Computed values

Task: estimate the r2SCAN+rVV10 result for MgSO4·5H2O [P-1].
Answer: mean atomic volume 8.3 Å3/atom

Q: What does r2SCAN+U give for NiNaCs2F6 [C2/m]?
A: The mean atomic volume is 16.6 Å3/atom.

Q: What does r2SCAN+rVV10 give for AuCs4SbCl10 [Cmmm]?
A: The mean atomic volume is 33.9 Å3/atom.

Q: What does rev-vdW-DF2 give for WSCl [F-43m]?
A: The mean atomic volume is 19.0 Å3/atom.

Q: What does r2SCAN meta-GGA give for ScLiRb2Br6 [Fm-3m]?
A: The mean atomic volume is 30.8 Å3/atom.

Task: estimate the r2SCAN+rVV10 result for FeTiAs [P-62m].
Answer: mean atomic volume 13.8 Å3/atom

Task: estimate the HSE06+D3 result for BiSeBr [Pnma].
Answer: mean atomic volume 28.0 Å3/atom

Q: What does r2SCAN meta-GGA give for MoNb4Eu5O20 [C2/c]?
A: The mean atomic volume is 13.1 Å3/atom.